1. HfNb2Mo3 [P4/mmm]: rev-vdW-DF2 density of states within about 0.2 eV of the Fermi energy 1.052 states/eV per atom
2. L12 Cu₃Ag: OFR2 density of states within about 0.2 eV of the Fermi energy 0.307 states/eV per atom
3. Ca₂PdAl₃ [R3̄m]: TM density of states within about 0.2 eV of the Fermi energy 0.491 states/eV per atom
4. Mg₄Zn₂In [R3̄m]: HSEsol (remark: doubtful: the k-mesh, or the interpolation on it, may be too coarse) density of states within about 0.2 eV of the Fermi energy 0.335 states/eV per atom
5. MgZrCuAg [F4̄3m], lattice parameters set to MgZrAuAg values: r2SCAN density of states within about 0.2 eV of the Fermi energy 0.493 states/eV per atom, mean magnitude of the group velocity on the Fermi surface 4.816 10⁵ m/s
6. Si₂Ge₃C [Imm2]: SCAN density of states within about 0.2 eV of the Fermi energy 0.027 states/eV per atom
7. RuCu₂Al [F4̄3m]: LDA (VWN) density of states within about 0.2 eV of the Fermi energy 0.380 states/eV per atom, mean magnitude of the group velocity on the Fermi surface 4.976 10⁵ m/s
8. Si₂CGe [Pmn2₁], +1.2% uniaxial strain parallel to [010]: rev-vdW-DF2 density of states within about 0.2 eV of the Fermi energy 0.168 states/eV per atom
9. TaNbAu [P4/nmm], lattice parameters set to TaNbPd values: SG4 density of states within about 0.2 eV of the Fermi energy 0.675 states/eV per atom
10. Ta₂MoCO₂ [Pm], lattice parameters set to Ta₂MoCN₂ values: PBEsol density of states within about 0.2 eV of the Fermi energy 0.593 states/eV per atom, isotropically averaged Drude plasma energy 3.225 eV, ρ × λ (directional average) 13.71 10⁻¹⁶ Ω m²
11. L12 TiPd₃, +3% axial strain along [111] at fixed cross-section: PBEsol (remark: doubtful: the average over energy may be far from the value at the Fermi level itself, and can even change the other way) density of states within about 0.2 eV of the Fermi energy 0.609 states/eV per atom, mean magnitude of the group velocity on the Fermi surface 1.992 10⁵ m/s
12. ScTaB₂ [Amm2]: PBEsol density of states within about 0.2 eV of the Fermi energy 0.470 states/eV per atom, mean magnitude of the group velocity on the Fermi surface 4.013 10⁵ m/s, shear modulus (VRH average) 176.2 GPa, isotropic Young's modulus in the Voigt–Reuss–Hill (VRH) scheme 408.7 GPa, isotropically averaged Drude plasma energy 4.457 eV, ρ × λ (directional average) 12.16 10⁻¹⁶ Ω m²
13. CdZr [P4/nmm]: r2SCAN density of states within about 0.2 eV of the Fermi energy 0.686 states/eV per atom, mean magnitude of the group velocity on the Fermi surface 4.146 10⁵ m/s, isotropically averaged Drude plasma energy 4.559 eV, ab-plane unscreened plasma frequency 4.891 eV, intraband plasma energy for polarisation parallel to the c axis 3.809 eV, ρ × λ (directional average) 13.16 10⁻¹⁶ Ω m²
14. Zr₃N₂ [R3̄m], at p = 1.5 GPa: vdW-DF-cx (remark: doubtful: the average over energy may be far from the value at the Fermi level itself, and can even change the other way) density of states within about 0.2 eV of the Fermi energy 0.517 states/eV per atom
15. cubic Laves phase TiCr₂, -1.5% biaxial strain parallel to (001): HSEsol density of states within about 0.2 eV of the Fermi energy 0.329 states/eV per atom, ΔE vs. the undeformed cell 5.363 meV atom⁻¹, mean biaxial stress (tension positive) -4.938 GPa
16. CaSc₂Te₃ [P3̄m1]: r²SCAN+rVV10 density of states within about 0.2 eV of the Fermi energy 0.447 states/eV per atom